formula, system, functional, Li self-force constant (same in all directions) [eV/Å²]
4H-SiC, "interstitial Li (Li(i)), 4H structure, net charge +1", r²SCAN, 14.7